Calculated properties

With DD-PBE0 on HSE06 geometries, we obtain for a substitutional beryllium impurity at the gallium site complexed with a substitutional indium impurity at the gallium site in monoclinic Ga2O3 (charge +1, spin 1, on the Ga site with 4 O at a mean 1.84 Å and the Ga site with 6 O at a mean 2.00 Å, about C1 symmetry, nucleus: O with 1 Be at 1.73 Å and 2 Ga at 1.93 to 2.11 Å, 2.59 Å from the atom with the most spin) an isotropic hyperfine parameter a for ¹⁷O of -34.7 MHz, an anisotropic ¹⁷O hyperfine coupling constant b (A∥ = a + 2b) of -57.6 MHz, a ¹⁷O quadrupolar coupling constant C_Q of -10.0 MHz and a N↑ − N↓ in the atom's Voronoi cell of 0.740 electrons.

Calculations on a substitutional magnesium impurity at the hafnium site complexed with a substitutional tantalum impurity at the hafnium site in monoclinic HfO2 (charge -2, spin 1/2, about C1 symmetry, nucleus: O with 1 Ta at 1.98 Å, 1 Hf at 2.00 Å and 1 Mg at 2.04 Å, 1.98 Å from the atom with the most spin) with DD-PBE0 on HSE06 geometries yield an isotropic hyperfine parameter a for ¹⁷O of 2.59 MHz, an anisotropic ¹⁷O hyperfine coupling constant b (A∥ = a + 2b) of -1.79 MHz, a ¹⁷O quadrupolar coupling constant C_Q of 1.23 MHz and a N↑ − N↓ in the atom's Voronoi cell of 0.012 electrons.

With DD-PBE0 on HSE06 geometries, we obtain for a substitutional fluorine impurity at the oxygen site complexed with a substitutional germanium impurity at the yttrium site in cubic Y2O3 [Ia-3, cubic] (charge -1, spin 1/2, on the Y site with 6 O at a mean 2.28 Å, about C1 symmetry, nucleus: O with 1 Ge at 1.92 Å and 3 Y at 2.26 to 2.42 Å, 1.92 Å from the atom with the most spin) an isotropic hyperfine parameter a for ¹⁷O of -4.61 MHz, an anisotropic ¹⁷O hyperfine coupling constant b (A∥ = a + 2b) of -6.98 MHz, a ¹⁷O quadrupolar coupling constant C_Q of -3.12 MHz and a N↑ − N↓ in the atom's Voronoi cell of 0.050 electrons.

With HSE06 hybrid DFT, we obtain for an interstitial ruthenium atom in alpha-Al2O3 [R-3c, rhombohedral] (charge 0, spin 1, about S6 symmetry, nucleus: O with 4 Al at 1.86 to 2.13 Å and 1 Ru at 2.22 Å, 2.22 Å from the atom with the most spin, mean of 6 alike) (remark: the ground state is unsure) an isotropic hyperfine parameter a for ¹⁷O of -35.9 MHz, an anisotropic ¹⁷O hyperfine coupling constant b (A∥ = a + 2b) of -5.75 MHz, a ¹⁷O quadrupolar coupling constant C_Q of -1.44 MHz, an EFG asymmetry parameter η of 0.81, a N↑ − N↓ in the atom's Voronoi cell of 0.066 electrons and a s contribution to the site's PAW-sphere spin magnetisation of 0.008 electrons.

With HSE06 hybrid DFT, we obtain for a substitutional titanium impurity at the zirconium site complexed with an oxygen vacancy in baddeleyite (ZrO2) (charge -1, spin 1/2, on the O site with 3 Zr at a mean 2.09 Å, about C1 symmetry, nucleus: O with 3 Zr at 2.12 to 2.26 Å and 1 Ti at 2.18 Å, 2.18 Å from the atom with the most spin) an isotropic hyperfine parameter a for ¹⁷O of 2.79 MHz, an anisotropic ¹⁷O hyperfine coupling constant b (A∥ = a + 2b) of 2.06 MHz, a N↑ − N↓ in the atom's Voronoi cell of 0.017 electrons and a p-orbital spin population in the atom's PAW sphere of -0.003 electrons.

With HSE06 hybrid DFT, we obtain for a substitutional sulfur impurity at the oxygen site complexed with an interstitial sodium atom in quartz (SiO2) [P3221, trigonal] (charge 0, spin 1/2, about C1 symmetry, nucleus: O with 2 Si at 1.61 Å, 3.63 Å from the atom with the most spin) an isotropic hyperfine parameter a for ¹⁷O of -7.94 MHz, an anisotropic ¹⁷O hyperfine coupling constant b (A∥ = a + 2b) of -1.26 MHz, a ¹⁷O quadrupolar coupling constant C_Q of -5.36 MHz, an EFG asymmetry parameter η of 0.25, a N↑ − N↓ in the atom's Voronoi cell of 0.024 electrons and a s contribution to the site's PAW-sphere spin magnetisation of 0.001 electrons.

Calculations on a substitutional gallium impurity at the hafnium site complexed with an interstitial hydrogen atom in ZrHfO4 [Pc, monoclinic] (polar orthorhombic phase, Hf and Zr in alternate (001) planes, charge +1, spin 1/2, about C1 symmetry, nucleus: O with 2 Hf at 2.10 to 2.18 Å, 1 Zr at 2.25 Å and 1 O at 2.27 Å, 2.27 Å from the atom with the most spin) with PBEsol on HSE06 geometries (remark: a lower, rearranged state exists) yield an isotropic hyperfine parameter a for ¹⁷O of -37.3 MHz, an anisotropic ¹⁷O hyperfine coupling constant b (A∥ = a + 2b) of -57.8 MHz, a ¹⁷O quadrupolar coupling constant C_Q of -4.87 MHz and a N↑ − N↓ in the atom's Voronoi cell of 0.370 electrons.

With HSE06 hybrid DFT, we obtain for a substitutional copper impurity at the tin site in cassiterite (SnO2) (charge 0, spin 3/2, about C2v symmetry, nucleus: O with 1 Cu at 2.01 Å and 2 Sn at 2.05 Å, 2.01 Å from the atom with the most spin, mean of 4 alike) (remark: the ground state is unsure) an isotropic hyperfine parameter a for ¹⁷O of -20.5 MHz, an anisotropic ¹⁷O hyperfine coupling constant b (A∥ = a + 2b) of -8.30 MHz, a ¹⁷O quadrupolar coupling constant C_Q of 7.23 MHz, an EFG asymmetry parameter η of 0.17, a N↑ − N↓ in the atom's Voronoi cell of 0.165 electrons and a s contribution to the site's PAW-sphere spin magnetisation of 0.008 electrons.

With r2SCAN on HSE06 geometries, we obtain for a substitutional scandium impurity at the magnesium site complexed with an oxygen vacancy in MgO (charge 0, spin 1/2, about C2v symmetry, nucleus: O with 6 Mg at 2.09 to 2.13 Å, 3.61 Å from the atom with the most spin, mean of 4 alike) (remark: in a test radical the isotropic part was over 25% off the all-electron value) an isotropic hyperfine parameter a for ¹⁷O of -12.9 MHz and an anisotropic ¹⁷O hyperfine coupling constant b (A∥ = a + 2b) of -1.38 MHz.

With HSE06 hybrid DFT, we obtain for a substitutional chromium impurity at the germanium site in rutile GeO2 (charge +1, spin 1/2, about D2h symmetry, nucleus: O with 1 Cr at 1.88 Å and 2 Ge at 1.91 Å, 1.88 Å from the atom with the most spin, mean of 2 alike) an isotropic hyperfine parameter a for ¹⁷O of 3.03 MHz, an anisotropic ¹⁷O hyperfine coupling constant b (A∥ = a + 2b) of -2.23 MHz, a ¹⁷O quadrupolar coupling constant C_Q of 5.94 MHz, an EFG asymmetry parameter η of 0.23, a N↑ − N↓ in the atom's Voronoi cell of -0.029 electrons and a s contribution to the site's PAW-sphere spin magnetisation of -0.001 electrons.

With DD-PBE0 on HSE06 geometries, we obtain for Os on In's site in bixbyite In2O3 [Ia-3] (charge +1, spin 1, on the In site with 6 O at a mean 2.18 Å, about Ci symmetry, nucleus: O with 1 Os at 2.05 Å and 3 In at 2.19 to 2.26 Å, 2.05 Å from the atom with the most spin, mean of 2 alike) an isotropic hyperfine parameter a for ¹⁷O of 0.33 MHz, an anisotropic ¹⁷O hyperfine coupling constant b (A∥ = a + 2b) of -2.55 MHz, a ¹⁷O quadrupolar coupling constant C_Q of -3.22 MHz and a N↑ − N↓ in the atom's Voronoi cell of 0.034 electrons.

Calculations on a substitutional magnesium impurity at the zinc site complexed with a substitutional tin impurity at the zinc site in ZnO (charge +1, spin 1/2, about Cs symmetry, nucleus: O with 1 Sn at 2.03 Å and 3 Zn at 2.04 Å, 2.03 Å from the atom with the most spin) with HSE06 hybrid DFT (remark: probably depends on the cell's size) yield an isotropic hyperfine parameter a for ¹⁷O of -151 MHz, an anisotropic ¹⁷O hyperfine coupling constant b (A∥ = a + 2b) of -10.4 MHz, a ¹⁷O quadrupolar coupling constant C_Q of -2.58 MHz, an EFG asymmetry parameter η of 0.02, a N↑ − N↓ in the atom's Voronoi cell of 0.084 electrons and a s contribution to the site's PAW-sphere spin magnetisation of 0.016 electrons.